With r2SCAN+rVV10, we obtain for Al_4 supported on non-terminated Si(100) with a p(2×2) buckled-dimer structure (most stable configuration found, no reaction with the surface) (remark: this method missed its lab check; the flat form isn't level) an island binding energy per atom with respect to well-separated adatoms (> 0 if bound) of 0.45 eV, a detachment energy of one atom to an isolated adatom of -0.07 eV, an excess energy per atom relative to the bulk metal of 0.01 eV, a binding energy per atom relative to free atoms (positive = bound) of 3.73 eV and an energy required to break up into separate 2- and 2-atom clusters on the surface of -0.79 eV.
With GGA-PBEsol, we obtain for an adsorbed tungsten cluster of 6 atoms on clean α-Al2O3(0001) (most stable configuration found, no reaction with the surface) (remark: the same calculation in r2SCAN+rVV10 missed its lab check) an island binding energy per atom with respect to well-separated adatoms (> 0 if bound) of 3.70 eV, a detachment energy of one atom to an isolated adatom of 4.66 eV, an excess energy per atom relative to the bulk metal of 2.90 eV, a binding energy per atom relative to free atoms (positive = bound) of 6.24 eV, an energy required to break up into separate 4- and 2-atom clusters on the surface of 5.24 eV and an energy required to break up into separate 3- and 3-atom clusters on the surface of 4.97 eV.
Calculations on Ti_6/θ-TaN(0001)-Ta (clean surface, Ta-terminated) (most stable configuration found, no reaction with the surface) with GGA-PBEsol (remark: the same calculation in r2SCAN+rVV10 missed its lab check; a larger cell may hold a lower, longer shape) yield an island binding energy per atom with respect to well-separated adatoms (> 0 if bound) of 0.17 eV, a detachment energy of one atom to an isolated adatom of -0.03 eV, an excess energy per atom relative to the bulk metal of -0.02 eV, a binding energy per atom relative to free atoms (positive = bound) of 5.85 eV, an energy required to break up into separate 4- and 2-atom clusters on the surface of 0.18 eV and an energy required to break up into separate 3- and 3-atom clusters on the surface of -0.25 eV.
Calculations on a 2-atom In cluster on α-cristobalite SiO2(101) with 4.9 F per nm² (lowest form found, unreacted with the surface) with rev-vdW-DF2 (remark: the same calculation in r2SCAN+rVV10 missed its lab check) yield an island binding energy per atom with respect to well-separated adatoms (> 0 if bound) of 0.55 eV, a detachment energy of one atom to an isolated adatom of 1.11 eV and a binding energy per atom relative to free atoms (positive = bound) of 0.83 eV.
With r2SCAN+rVV10, we obtain for Mo_3/TiC(100) (clean surface) (most stable configuration found, no reaction with the surface) (remark: this method missed its lab check; rests on an intact structure that is metastable against reacting with the surface) an island binding energy per atom with respect to well-separated adatoms (> 0 if bound) of 0.68 eV, a detachment energy of one atom to an isolated adatom of 1.30 eV, an excess energy per atom relative to the bulk metal of 2.00 eV and a binding energy per atom relative to free atoms (positive = bound) of 3.99 eV.
With r2SCAN+rVV10, we obtain for a 4-atom In cluster on monolayer h-BN (lowest form found, unreacted with the surface) (remark: this method missed its lab check) an island binding energy per atom with respect to well-separated adatoms (> 0 if bound) of 1.14 eV, a detachment energy of one atom to an isolated adatom of 1.90 eV, a binding energy per atom relative to free atoms (positive = bound) of 1.46 eV and an energy required to break up into separate 2- and 2-atom clusters on the surface of 1.89 eV.
Calculations on adsorbed Ni cluster of size n = 6 on an isolated MoS2 monolayer with a 1/16 fraction of S vacancies in its top S plane (most stable configuration found, no reaction with the surface) with rev-vdW-DF2 (remark: the same calculation in r2SCAN+rVV10 missed its lab check; each separated part has a vacancy of its own) yield an island binding energy per atom with respect to well-separated adatoms (> 0 if bound) of -0.59 eV, an energy required to break up into separate 4- and 2-atom clusters on the surface of -0.14 eV and an energy required to break up into separate 3- and 3-atom clusters on the surface of -1.05 eV.
Calculations on a 3-atom W cluster on TiN(111), with a full layer of O in the places of the next N (lowest form found, unreacted with the surface) with RPBE (remark: the same calculation in r2SCAN+rVV10 missed its lab check; rests on an intact structure that is metastable against reacting with the surface; an idealized termination) yield an island binding energy per atom with respect to well-separated adatoms (> 0 if bound) of 0.68 eV, a detachment energy of one atom to an isolated adatom of 1.89 eV, an excess energy per atom relative to the bulk metal of 3.45 eV and a binding energy per atom relative to free atoms (positive = bound) of 4.21 eV.
With GGA-PBEsol, we obtain for Au_3/GaN(10-10) (clean surface) (most stable configuration found, no reaction with the surface) (remark: the same calculation in r2SCAN+rVV10 missed its lab check; the flat form isn't level) an island binding energy per atom with respect to well-separated adatoms (> 0 if bound) of 0.69 eV, a detachment energy of one atom to an isolated adatom of 0.64 eV, an excess energy per atom relative to the bulk metal of 0.93 eV and a binding energy per atom relative to free atoms (positive = bound) of 2.80 eV.
Calculations on a 3-atom Pt cluster on graphene (lowest form found, unreacted with the surface) with r2SCAN+rVV10 (remark: this method missed its lab check) yield an island binding energy per atom with respect to well-separated adatoms (> 0 if bound) of 1.36 eV, a detachment energy of one atom to an isolated adatom of 2.56 eV, an excess energy per atom relative to the bulk metal of 3.01 eV and a binding energy per atom relative to free atoms (positive = bound) of 3.10 eV.
Calculations on Cu_4 adsorbed on the (2×2) O(hcp)/Ru(0001) surface at 0.25 ML O coverage (most stable configuration found, no reaction with the surface) with GGA-PBEsol (remark: the same calculation in r2SCAN+rVV10 missed its lab check; rests on an intact structure that is metastable against reacting with the surface) yield an island binding energy per atom with respect to well-separated adatoms (> 0 if bound) of 0.33 eV, a detachment energy of one atom to an isolated adatom of 0.46 eV, an excess energy per atom relative to the bulk metal of 0.59 eV, a binding energy per atom relative to free atoms (positive = bound) of 3.49 eV and an energy required to break up into separate 2- and 2-atom clusters on the surface of 0.80 eV.
With rev-vdW-DF2, we obtain for Mo3 supported on (2×1)-reconstructed Si0.5Ge0.5(100) with a single H bonded to each atom of every surface dimer (lowest-energy configuration found, surface reaction allowed) (remark: the same calculation in r2SCAN+rVV10 missed its lab check; an atom lies within the surface; includes the cost of raising sunken adatoms to the surface; it reacts with the surface, and a lower structure may well be missing) an island binding energy per atom with respect to well-separated adatoms (> 0 if bound) of 1.50 eV.
With RPBE, we obtain for 2-atom gold cluster on the (111) surface of aluminum (most stable configuration found, no reaction with the surface) (remark: the same calculation in r2SCAN+rVV10 missed its lab check) an island binding energy per atom with respect to well-separated adatoms (> 0 if bound) of 0.03 eV, a detachment energy of one atom to an isolated adatom of 0.06 eV, an excess energy per atom relative to the bulk metal of -0.45 eV and a binding energy per atom relative to free atoms (positive = bound) of 2.91 eV.
With RPBE, we obtain for a 2-atom Ag cluster on bare ZrN(100) (lowest form found, unreacted with the surface) (remark: the same calculation in r2SCAN+rVV10 missed its lab check) an island binding energy per atom with respect to well-separated adatoms (> 0 if bound) of -0.02 eV, a detachment energy of one atom to an isolated adatom of -0.04 eV, an excess energy per atom relative to the bulk metal of 0.57 eV and a binding energy per atom relative to free atoms (positive = bound) of 1.45 eV.
With rev-vdW-DF2, we obtain for In_2/AlN(10-10) (clean surface) (most stable configuration found, no reaction with the surface) (remark: the same calculation in r2SCAN+rVV10 missed its lab check; a cluster fell apart in this method) an island binding energy per atom with respect to well-separated adatoms (> 0 if bound) of 0.11 eV, a detachment energy of one atom to an isolated adatom of 0.22 eV and a binding energy per atom relative to free atoms (positive = bound) of 2.10 eV.
Calculations on a 2-atom Mn cluster on the bare m-HfO2(-111) surface (most stable configuration found, no reaction with the surface) with rev-vdW-DF2 (remark: the same calculation in r2SCAN+rVV10 missed its lab check; rests on an intact structure that is metastable against reacting with the surface) yield an island binding energy per atom with respect to well-separated adatoms (> 0 if bound) of 0.37 eV and a detachment energy of one atom to an isolated adatom of 0.73 eV.
Calculations on Ru_2/IrO2(110) (clean surface) (most stable configuration found, no reaction with the surface) with r2SCAN+rVV10 (remark: this method missed its lab check; may include a change of the surface itself; the thin slab distorts) yield an island binding energy per atom with respect to well-separated adatoms (> 0 if bound) of 0.77 eV and a detachment energy of one atom to an isolated adatom of 1.54 eV.
Calculations on a 2-atom Sn cluster on bare NiSi(010), in the setting Pnma, whose b is the shortest axis (lowest form found, including any reaction with the surface) with RPBE (remark: the same calculation in r2SCAN+rVV10 missed its lab check; may include a change of the surface itself; it reacts with the surface, and a lower structure may well be missing; the thin slab distorts; the surface is metastable, as it has a lower form) yield an island binding energy per atom with respect to well-separated adatoms (> 0 if bound) of -0.09 eV and a binding energy per atom relative to free atoms (positive = bound) of 3.52 eV.
Calculations on Ru_4 cluster supported on a WSe2 monolayer (most stable configuration found, no reaction with the surface) with GGA-PBEsol (remark: the same calculation in r2SCAN+rVV10 missed its lab check) yield an island binding energy per atom with respect to well-separated adatoms (> 0 if bound) of 1.44 eV, a detachment energy of one atom to an isolated adatom of 2.70 eV, an excess energy per atom relative to the bulk metal of 3.26 eV and a binding energy per atom relative to free atoms (positive = bound) of 4.51 eV.
With HSE06+D3(BJ)//r2SCAN+rVV10, we obtain for a 6-atom Ir cluster on bare rutile TiO2(110) (lowest form found, unreacted with the surface) (remark: the same calculation in r2SCAN+rVV10 missed its lab check; the program warned about an electronic state; depends on the slab's thickness) an island binding energy per atom with respect to well-separated adatoms (> 0 if bound) of 2.15 eV, a binding energy per atom relative to free atoms (positive = bound) of 4.57 eV and an energy required to break up into separate 4- and 2-atom clusters on the surface of 2.39 eV.
Calculations on a 6-atom Cu cluster on bare monoclinic ZrO2(-111) (lowest form found, unreacted with the surface) with r2SCAN+rVV10 (remark: this method missed its lab check) yield an island binding energy per atom with respect to well-separated adatoms (> 0 if bound) of 1.28 eV, a detachment energy of one atom to an isolated adatom of 1.84 eV, an excess energy per atom relative to the bulk metal of 1.22 eV, a binding energy per atom relative to free atoms (positive = bound) of 2.91 eV, an energy required to break up into separate 4- and 2-atom clusters on the surface of 1.56 eV and an energy required to break up into separate 3- and 3-atom clusters on the surface of 2.55 eV.
With RPBE, we obtain for 3-atom tungsten cluster on the (0001) surface of titanium (most stable configuration found, no reaction with the surface) (remark: the same calculation in r2SCAN+rVV10 missed its lab check; rests on an intact structure that is metastable against reacting with the surface; the slab's magnetism may be an artefact) an island binding energy per atom with respect to well-separated adatoms (> 0 if bound) of 0.77 eV, a detachment energy of one atom to an isolated adatom of 1.41 eV, an excess energy per atom relative to the bulk metal of 1.48 eV and a binding energy per atom relative to free atoms (positive = bound) of 6.17 eV.
With r2SCAN+rVV10, we obtain for Pt_2/TaC(100) (clean surface) (most stable configuration found, no reaction with the surface) (remark: this method missed its lab check) an island binding energy per atom with respect to well-separated adatoms (> 0 if bound) of 0.35 eV, a detachment energy of one atom to an isolated adatom of 0.70 eV, an excess energy per atom relative to the bulk metal of 0.69 eV and a binding energy per atom relative to free atoms (positive = bound) of 5.42 eV.
Calculations on a 3-atom Au cluster on Ta(110) (lowest form found, unreacted with the surface) with GGA-PBEsol (remark: the same calculation in r2SCAN+rVV10 missed its lab check) yield an island binding energy per atom with respect to well-separated adatoms (> 0 if bound) of 0.00 eV, a detachment energy of one atom to an isolated adatom of 0.03 eV, an excess energy per atom relative to the bulk metal of -0.85 eV and a binding energy per atom relative to free atoms (positive = bound) of 4.58 eV.